Calculated properties

Q: What does DFT (LDA) give for the (001) surface plane of MnP-type platinum monogermanide in No. 62 (slab thickness = 12.1 Å)?
A: The mean density of states in a window of roughly ±0.2 eV centred on EF is 0.351 states/eV per atom.

Q: What does DFT-r2SCAN give for a (100) slab of TaW (roughly 11 Å in thickness, outermost W sites occupied by Nb)?
A: The mean density of states in a window of roughly ±0.2 eV centred on EF is 1.045 states/eV per atom.